Relaxed structures from a DFT study of interstitial Na at the threading edge (a-type) dislocation in AlN (P63mc)

They can include metastable forms and reference structures, such as a clean host or a free molecule. Learned potentials proposed many of the starting structures, and made any amorphous part.

The defect in the dipole's cell (Al340N340Na, charge -2, net moment 1 μB), relaxed in r2SCAN:
681
Lattice="26.4386 0 -0.0002 1.6211 26.9622 -0.0001 0 0 9.9566" pbc="T T T"
Al 19.209 10.936 0.003
Al 22.193 10.87 -0.001
Al 16.267 11.107 0.002
Al 20.711 13.597 0.006
Al 17.792 13.783 0.008
Al 14.884 14.002 0.003
Al 19.304 16.449 0.023
Al 16.405 16.678 0.011
Al 13.468 16.861 0.004
Al 18.016 19.345 0.023
Al 15.047 19.521 0.011
Al 12.027 19.632 0.001
Al 16.841 22.127 0.024
Al 13.687 22.27 0.002
Al 18.756 24.637 0.005
Al 23.579 18.768 0.082
Al 20.872 19.103 0.114
Al 20.052 21.902 0.119
N 8.989 9.047 1.826
N 25.099 16.379 1.849
N 26.405 19.279 1.826
N 2.919 19.495 1.848
N 27.511 22.064 1.828
N 22.182 0.137 1.885
N 18.892 0.188 1.901
N 25.517 0.273 1.884
N 2.394 0.441 1.885
N 15.565 0.379 1.905
N 5.702 0.607 1.893
N 12.256 0.571 1.904
N 8.978 0.672 1.9
N 20.562 2.81 1.894
N 23.802 2.823 1.891
N 0.649 2.944 1.891
N 17.311 2.898 1.902
N 3.963 3.111 1.894
N 14.009 3.078 1.904
N 7.318 3.311 1.901
N 10.66 3.298 1.905
N 19.006 5.509 1.899
N 22.184 5.472 1.894
N 25.373 5.516 1.893
N 2.166 5.647 1.897
N 15.799 5.63 1.906
N 12.516 5.849 1.913
N 5.464 5.862 1.907
N 8.984 6.243 1.937
N 20.66 8.18 1.892
N 23.722 8.177 1.888
N 17.618 8.274 1.895
N 26.777 8.266 1.885
N 3.343 8.452 1.881
N 14.63 8.453 1.891
N 6.217 8.74 1.858
N 11.758 8.733 1.865
N 19.215 10.947 1.891
N 22.195 10.877 1.885
N 25.18 10.928 1.879
N 1.692 11.1 1.877
N 16.275 11.124 1.892
N 4.597 11.352 1.872
N 13.374 11.359 1.884
N 7.492 11.602 1.861
N 10.484 11.603 1.865
N 20.721 13.607 1.885
N 23.677 13.585 1.875
N 17.804 13.798 1.895
N 26.602 13.751 1.869
N 3.071 13.996 1.87
N 14.897 14.02 1.892
N 5.995 14.214 1.87
N 11.975 14.221 1.881
N 8.986 14.289 1.873
N 22.208 16.219 1.86
N 19.314 16.455 1.903
N 1.554 16.646 1.861
N 16.41 16.692 1.899
N 4.491 16.856 1.865
N 13.473 16.874 1.89
N 7.48 16.963 1.874
N 10.488 16.968 1.882
N 23.579 18.988 1.879
N 17.997 19.352 1.903
N 15.036 19.527 1.897
N 5.934 19.619 1.869
N 12.023 19.636 1.89
N 8.98 19.667 1.881
N 19.903 21.979 1.939
N 16.806 22.123 1.914
N 4.249 22.221 1.866
N 7.402 22.314 1.88
N 10.542 22.33 1.89
N 13.675 22.266 1.899
N 22.139 24.394 1.896
N 25.573 24.549 1.855
N 2.465 24.74 1.868
N 18.719 24.658 1.917
N 15.427 24.831 1.905
N 5.738 24.895 1.881
N 8.971 24.977 1.891
N 12.187 24.956 1.898
N 20.898 19.076 1.956
N 24.241 21.823 2.203
Al 1.502 18.454 2.445
Al 25.999 21.065 2.378
Al 2.697 21.281 2.429
Al 23.923 23.643 2.431
Al 27.281 23.832 2.42
Al 4.131 24.002 2.45
Al 25.498 26.336 2.44
Al 22.18 1.938 2.466
Al 18.927 1.985 2.476
Al 25.466 2.056 2.468
Al 2.334 2.223 2.47
Al 15.629 2.163 2.482
Al 5.666 2.403 2.474
Al 12.305 2.368 2.482
Al 8.986 2.48 2.478
Al 20.587 4.601 2.479
Al 23.784 4.614 2.476
Al 0.575 4.727 2.478
Al 17.38 4.688 2.484
Al 3.851 4.891 2.481
Al 14.122 4.861 2.489
Al 7.215 5.096 2.502
Al 10.774 5.081 2.508
Al 19.109 7.302 2.489
Al 22.189 7.263 2.485
Al 25.278 7.307 2.483
Al 1.91 7.431 2.485
Al 16.056 7.419 2.493
Al 4.91 7.619 2.487
Al 13.065 7.61 2.494
Al 7.732 7.92 2.495
Al 10.241 7.915 2.497
Al 20.685 9.97 2.49
Al 23.701 9.966 2.485
Al 17.693 10.069 2.493
Al 26.706 10.058 2.482
Al 3.227 10.245 2.48
Al 14.746 10.251 2.491
Al 6.127 10.51 2.478
Al 11.848 10.508 2.484
Al 8.988 10.743 2.479
Al 19.214 12.734 2.494
Al 22.193 12.658 2.488
Al 25.181 12.71 2.48
Al 1.686 12.894 2.474
Al 16.287 12.924 2.493
Al 4.595 13.138 2.475
Al 13.378 13.148 2.489
Al 7.507 13.352 2.481
Al 10.466 13.353 2.486
Al 20.702 15.38 2.496
Al 23.687 15.351 2.484
Al 26.619 15.538 2.466
Al 17.8 15.599 2.499
Al 3.079 15.792 2.467
Al 14.894 15.819 2.494
Al 6.009 15.99 2.475
Al 11.96 15.997 2.489
Al 8.984 16.06 2.483
Al 22.157 17.948 2.5
Al 25.104 18.151 2.461
Al 19.381 18.277 2.509
Al 16.476 18.498 2.498
Al 4.452 18.647 2.46
Al 7.465 18.746 2.474
Al 13.507 18.663 2.491
Al 10.495 18.751 2.483
Al 18.37 21.139 2.478
Al 15.213 21.315 2.486
Al 5.843 21.405 2.459
Al 12.094 21.423 2.481
Al 8.974 21.453 2.473
Al 20.349 23.639 2.484
Al 17.039 23.9 2.477
Al 7.368 24.101 2.465
Al 10.573 24.12 2.475
Al 13.783 24.053 2.479
Al 22.15 26.222 2.456
Al 18.814 26.425 2.478
Al 2.386 26.518 2.455
Al 15.5 26.619 2.479
Al 5.695 26.682 2.464
Al 8.97 26.772 2.472
Al 12.221 26.751 2.477
Al 22.975 20.582 2.67
N 7.701 7.833 4.347
N 10.273 7.827 4.349
N 8.988 10.713 4.335
N 25.116 18.095 4.315
N 1.525 18.419 4.332
N 26.142 21.037 4.283
N 2.745 21.276 4.338
N 27.303 23.867 4.345
N 18.921 2.015 4.388
N 22.181 1.976 4.38
N 25.474 2.102 4.375
N 15.626 2.19 4.393
N 2.341 2.26 4.379
N 5.673 2.434 4.388
N 12.297 2.399 4.396
N 8.986 2.505 4.393
N 20.587 4.621 4.384
N 23.785 4.638 4.38
N 17.382 4.706 4.389
N 0.575 4.753 4.38
N 3.849 4.917 4.386
N 14.124 4.883 4.395
N 7.231 5.13 4.396
N 10.752 5.117 4.401
N 19.113 7.302 4.381
N 22.19 7.267 4.378
N 25.274 7.311 4.375
N 1.897 7.428 4.371
N 16.069 7.41 4.381
N 4.88 7.597 4.365
N 13.096 7.584 4.373
N 20.683 9.96 4.378
N 23.703 9.958 4.373
N 26.711 10.046 4.369
N 17.686 10.051 4.381
N 3.233 10.225 4.366
N 14.74 10.228 4.379
N 6.132 10.482 4.357
N 11.844 10.477 4.365
N 22.192 12.642 4.373
N 19.201 12.71 4.38
N 25.189 12.694 4.365
N 1.704 12.868 4.361
N 16.269 12.895 4.382
N 4.612 13.113 4.361
N 13.362 13.122 4.376
N 7.517 13.329 4.355
N 10.458 13.33 4.361
N 20.691 15.348 4.378
N 23.688 15.336 4.364
N 26.639 15.504 4.35
N 17.776 15.56 4.387
N 3.099 15.764 4.354
N 14.874 15.79 4.383
N 6.023 15.969 4.358
N 8.986 16.043 4.365
N 11.948 15.977 4.373
N 22.161 17.929 4.355
N 19.321 18.2 4.389
N 16.447 18.466 4.391
N 4.47 18.627 4.352
N 13.492 18.646 4.382
N 7.472 18.735 4.365
N 10.491 18.74 4.374
N 18.274 21.112 4.398
N 15.19 21.31 4.392
N 5.859 21.406 4.363
N 12.088 21.423 4.384
N 8.977 21.455 4.375
N 20.369 23.652 4.423
N 23.951 23.751 4.361
N 17.021 23.925 4.399
N 4.144 24.026 4.363
N 7.374 24.119 4.374
N 10.573 24.134 4.383
N 13.775 24.069 4.391
N 22.147 26.266 4.38
N 18.814 26.446 4.394
N 25.514 26.41 4.357
N 2.398 26.562 4.367
N 5.704 26.714 4.376
N 15.491 26.65 4.393
N 8.973 26.796 4.384
N 12.217 26.775 4.39
N 23.14 20.607 4.531
Al 24.494 21.934 4.658
Al 22.185 0.152 4.947
Al 25.51 0.303 4.949
Al 5.448 5.868 4.942
Al 12.533 5.85 4.949
Al 8.987 6.293 4.865
Al 8.988 8.988 4.948
Al 1.567 16.638 4.947
Al 23.594 18.862 4.939
Al 26.412 19.289 4.923
Al 2.916 19.492 4.943
Al 27.548 22.073 4.929
Al 4.249 22.23 4.945
Al 2.457 24.765 4.941
Al 18.901 0.193 4.961
Al 15.58 0.384 4.969
Al 2.388 0.466 4.954
Al 5.7 0.627 4.958
Al 12.262 0.587 4.967
Al 8.98 0.687 4.963
Al 20.564 2.818 4.961
Al 23.801 2.837 4.956
Al 17.318 2.907 4.966
Al 0.644 2.966 4.957
Al 3.958 3.134 4.958
Al 14.017 3.091 4.966
Al 7.317 3.333 4.956
Al 10.663 3.318 4.959
Al 19.012 5.512 4.967
Al 22.184 5.476 4.965
Al 25.367 5.524 4.961
Al 15.814 5.633 4.966
Al 2.153 5.657 4.958
Al 20.661 8.175 4.974
Al 23.721 8.174 4.97
Al 17.623 8.264 4.977
Al 26.773 8.261 4.968
Al 3.335 8.438 4.968
Al 14.638 8.435 4.976
Al 6.221 8.705 4.96
Al 11.755 8.697 4.965
Al 19.209 10.935 4.982
Al 22.194 10.87 4.978
Al 25.184 10.92 4.972
Al 1.702 11.085 4.967
Al 16.266 11.105 4.98
Al 4.609 11.331 4.965
Al 13.364 11.336 4.976
Al 7.503 11.575 4.966
Al 10.473 11.574 4.97
Al 20.712 13.595 4.986
Al 23.678 13.58 4.976
Al 26.618 13.734 4.964
Al 17.79 13.78 4.985
Al 3.086 13.979 4.96
Al 14.883 14.001 4.981
Al 6.009 14.197 4.964
Al 11.963 14.203 4.976
Al 8.986 14.275 4.969
Al 22.186 16.223 4.999
Al 19.3 16.438 4.992
Al 25.12 16.354 4.967
Al 16.402 16.676 4.986
Al 4.5 16.844 4.957
Al 13.466 16.86 4.981
Al 7.482 16.954 4.966
Al 10.485 16.959 4.973
Al 20.838 19.08 4.986
Al 17.999 19.335 5
Al 15.038 19.519 4.986
Al 5.932 19.617 4.958
Al 12.024 19.631 4.978
Al 8.979 19.665 4.969
Al 19.921 21.868 5.007
Al 16.811 22.129 4.98
Al 7.401 22.322 4.96
Al 10.544 22.336 4.969
Al 13.68 22.27 4.977
Al 22.156 24.41 4.956
Al 18.746 24.633 4.973
Al 25.584 24.615 4.951
Al 15.439 24.845 4.973
Al 5.733 24.914 4.953
Al 8.971 24.991 4.962
Al 12.192 24.969 4.969
Al 23.186 20.825 6.523
N 24.595 21.974 6.647
N 6.217 8.74 6.837
N 11.758 8.732 6.843
N 8.989 9.047 6.804
N 4.597 11.352 6.85
N 7.492 11.602 6.839
N 10.484 11.602 6.844
N 26.603 13.752 6.847
N 3.071 13.995 6.848
N 5.996 14.213 6.848
N 25.107 16.387 6.842
N 1.559 16.647 6.834
N 4.494 16.854 6.844
N 23.614 18.983 6.784
N 26.425 19.287 6.795
N 2.93 19.495 6.83
N 5.939 19.619 6.847
N 27.591 22.078 6.818
N 4.269 22.224 6.843
N 25.629 24.608 6.843
N 2.482 24.753 6.846
N 22.187 0.14 6.867
N 18.893 0.181 6.875
N 25.524 0.29 6.859
N 2.398 0.447 6.863
N 15.566 0.373 6.881
N 5.703 0.609 6.871
N 12.255 0.573 6.881
N 8.978 0.674 6.878
N 20.561 2.81 6.873
N 23.802 2.826 6.869
N 0.652 2.95 6.869
N 17.312 2.896 6.879
N 3.964 3.114 6.873
N 14.01 3.077 6.882
N 7.318 3.312 6.879
N 10.66 3.298 6.883
N 19.006 5.509 6.877
N 22.183 5.473 6.872
N 25.372 5.518 6.872
N 2.167 5.649 6.875
N 15.8 5.629 6.884
N 12.516 5.848 6.892
N 5.464 5.863 6.885
N 8.985 6.243 6.916
N 20.66 8.182 6.87
N 23.722 8.179 6.867
N 17.619 8.274 6.873
N 26.777 8.268 6.864
N 3.343 8.453 6.859
N 14.63 8.452 6.869
N 19.216 10.949 6.869
N 22.194 10.882 6.864
N 25.179 10.932 6.858
N 1.692 11.101 6.855
N 16.274 11.122 6.87
N 13.374 11.358 6.862
N 20.722 13.617 6.865
N 23.672 13.599 6.853
N 17.801 13.793 6.873
N 14.896 14.019 6.87
N 11.975 14.221 6.859
N 8.986 14.289 6.852
N 22.198 16.27 6.862
N 19.299 16.444 6.875
N 16.405 16.689 6.877
N 13.471 16.874 6.868
N 7.481 16.962 6.852
N 10.487 16.968 6.86
N 20.806 19.053 6.852
N 17.969 19.349 6.887
N 15.023 19.53 6.875
N 12.019 19.637 6.868
N 8.98 19.667 6.859
N 19.802 21.944 6.894
N 16.761 22.136 6.878
N 7.407 22.315 6.858
N 10.539 22.332 6.868
N 13.661 22.27 6.875
N 22.12 24.392 6.855
N 18.711 24.642 6.88
N 15.42 24.836 6.881
N 5.743 24.899 6.859
N 8.971 24.979 6.869
N 12.185 24.959 6.876
Al 22.179 1.941 7.449
Al 25.47 2.065 7.449
Al 2.336 2.227 7.449
Al 26.622 15.541 7.441
Al 3.081 15.791 7.444
Al 25.089 18.181 7.423
Al 1.508 18.453 7.425
Al 4.459 18.644 7.441
Al 26.085 21.083 7.407
Al 2.734 21.28 7.431
Al 5.853 21.405 7.44
Al 23.979 23.643 7.406
Al 27.305 23.843 7.413
Al 4.138 24.004 7.43
Al 7.37 24.102 7.444
Al 22.155 26.217 7.446
Al 2.39 26.526 7.436
Al 5.697 26.685 7.443
Al 18.925 1.981 7.454
Al 15.63 2.16 7.46
Al 5.667 2.404 7.453
Al 12.305 2.369 7.46
Al 8.986 2.481 7.457
Al 20.586 4.602 7.459
Al 23.783 4.617 7.455
Al 0.577 4.73 7.456
Al 17.38 4.687 7.462
Al 3.852 4.892 7.46
Al 14.122 4.861 7.467
Al 7.215 5.097 7.48
Al 10.774 5.081 7.486
Al 19.109 7.302 7.467
Al 22.189 7.264 7.463
Al 25.277 7.309 7.461
Al 1.91 7.433 7.463
Al 16.056 7.419 7.471
Al 4.91 7.62 7.466
Al 13.066 7.609 7.473
Al 7.732 7.92 7.473
Al 10.241 7.915 7.475
Al 20.686 9.972 7.468
Al 23.701 9.968 7.463
Al 17.693 10.069 7.471
Al 26.705 10.06 7.46
Al 3.227 10.245 7.458
Al 14.746 10.25 7.469
Al 6.127 10.51 7.456
Al 11.848 10.507 7.462
Al 8.988 10.743 7.457
Al 19.216 12.738 7.473
Al 22.193 12.664 7.466
Al 25.177 12.717 7.457
Al 1.686 12.894 7.452
Al 16.285 12.92 7.472
Al 4.595 13.138 7.453
Al 13.377 13.147 7.467
Al 7.507 13.351 7.46
Al 10.466 13.352 7.465
Al 20.704 15.395 7.474
Al 23.681 15.372 7.457
Al 17.791 15.588 7.48
Al 14.889 15.816 7.473
Al 6.011 15.989 7.453
Al 11.958 15.996 7.468
Al 8.985 16.059 7.461
Al 22.198 18.044 7.46
Al 19.326 18.231 7.501
Al 16.45 18.49 7.481
Al 7.467 18.745 7.453
Al 13.498 18.662 7.471
Al 10.493 18.75 7.462
Al 18.228 21.135 7.499
Al 15.182 21.317 7.471
Al 12.087 21.423 7.461
Al 8.975 21.453 7.452
Al 20.331 23.674 7.458
Al 17.02 23.908 7.462
Al 10.572 24.121 7.453
Al 13.777 24.055 7.459
Al 18.814 26.419 7.456
Al 25.511 26.36 7.452
Al 15.497 26.622 7.458
Al 8.97 26.774 7.45
Al 12.22 26.753 7.455
Al 21.11 20.805 7.603
N 1.897 7.428 9.349
N 4.88 7.596 9.343
N 7.702 7.833 9.325
N 10.273 7.827 9.328
N 26.711 10.046 9.347
N 3.234 10.224 9.345
N 6.132 10.481 9.335
N 11.844 10.478 9.343
N 8.988 10.713 9.313
N 25.19 12.693 9.342
N 1.704 12.867 9.34
N 4.614 13.111 9.339
N 7.517 13.329 9.334
N 10.458 13.33 9.339
N 23.689 15.329 9.335
N 26.642 15.504 9.326
N 3.103 15.758 9.333
N 6.024 15.969 9.337
N 8.986 16.044 9.343
N 22.178 17.949 9.329
N 25.082 18.113 9.31
N 1.523 18.395 9.314
N 4.468 18.626 9.331
N 7.472 18.736 9.344
N 26.115 20.963 9.261
N 2.735 21.276 9.333
N 5.856 21.407 9.344
N 23.86 23.913 9.254
N 27.289 23.859 9.325
N 4.141 24.025 9.342
N 2.397 26.556 9.348
N 18.911 2.03 9.365
N 22.183 1.98 9.359
N 25.477 2.102 9.357
N 15.621 2.194 9.37
N 2.341 2.258 9.359
N 5.673 2.434 9.367
N 12.296 2.399 9.375
N 8.985 2.505 9.372
N 20.587 4.623 9.362
N 23.786 4.638 9.359
N 17.379 4.711 9.367
N 0.576 4.753 9.359
N 3.849 4.916 9.365
N 14.122 4.884 9.373
N 7.231 5.13 9.375
N 10.751 5.118 9.379
N 19.113 7.302 9.359
N 22.19 7.267 9.357
N 25.274 7.311 9.353
N 16.068 7.412 9.359
N 13.096 7.585 9.352
N 20.683 9.96 9.356
N 23.703 9.958 9.352
N 17.687 10.053 9.359
N 14.74 10.229 9.357
N 22.191 12.642 9.351
N 19.202 12.712 9.358
N 16.27 12.897 9.361
N 13.363 13.123 9.354
N 20.686 15.352 9.352
N 17.781 15.565 9.367
N 14.876 15.791 9.362
N 11.949 15.978 9.352
N 19.353 18.212 9.382
N 16.456 18.467 9.37
N 13.497 18.647 9.362
N 10.493 18.741 9.353
N 21.317 20.741 9.432
N 18.301 21.122 9.392
N 15.2 21.314 9.375
N 12.091 21.424 9.364
N 8.977 21.456 9.354
N 20.355 23.718 9.374
N 17.021 23.927 9.379
N 7.373 24.118 9.353
N 10.573 24.134 9.362
N 13.775 24.069 9.37
N 22.116 26.323 9.362
N 25.523 26.416 9.357
N 18.801 26.456 9.37
N 5.704 26.713 9.355
N 15.488 26.651 9.372
N 8.973 26.796 9.362
N 12.216 26.775 9.368
Al 8.987 6.293 9.843
Na 23.794 21.713 9.751
Al 22.182 0.146 9.917
Al 18.884 0.211 9.938
Al 25.51 0.296 9.929
Al 15.576 0.387 9.948
Al 2.386 0.462 9.932
Al 5.699 0.626 9.937
Al 12.261 0.587 9.946
Al 8.98 0.686 9.941
Al 20.562 2.817 9.938
Al 23.802 2.835 9.934
Al 17.313 2.913 9.944
Al 0.644 2.965 9.936
Al 3.957 3.133 9.937
Al 14.015 3.094 9.945
Al 7.317 3.332 9.934
Al 10.662 3.318 9.937
Al 19.012 5.513 9.945
Al 22.184 5.475 9.943
Al 25.367 5.524 9.94
Al 15.812 5.635 9.944
Al 2.153 5.657 9.936
Al 5.448 5.867 9.92
Al 12.533 5.851 9.927
Al 23.721 8.174 9.948
Al 26.773 8.261 9.946
Al 3.335 8.438 9.946
Al 6.221 8.704 9.938
Al 11.755 8.697 9.943
Al 8.988 8.988 9.926
Al 25.185 10.919 9.949
Al 1.702 11.084 9.945
Al 4.609 11.33 9.943
Al 7.503 11.575 9.944
Al 10.473 11.574 9.948
Al 26.619 13.732 9.941
Al 3.089 13.976 9.939
Al 6.009 14.196 9.943
Al 8.987 14.275 9.947
Al 25.12 16.341 9.932
Al 1.573 16.628 9.929
Al 4.499 16.843 9.935
Al 7.483 16.955 9.944
Al 26.413 19.285 9.896
Al 2.905 19.488 9.917
Al 5.929 19.617 9.937
Al 8.979 19.665 9.947
Al 27.466 22.047 9.881
Al 4.239 22.229 9.926
Al 7.399 22.322 9.939
Al 10.545 22.336 9.949
Al 22.154 24.457 9.897
Al 25.509 24.56 9.883
Al 2.44 24.751 9.916
Al 5.73 24.912 9.931
Al 8.97 24.991 9.941
Al 12.193 24.968 9.948
Al 20.661 8.175 9.952
Al 17.623 8.265 9.955
Al 14.638 8.436 9.955
Al 13.364 11.337 9.954
Al 23.678 13.576 9.954
Al 11.963 14.203 9.954
Al 22.187 16.217 9.953
Al 10.485 16.959 9.952
Al 15.441 24.843 9.954
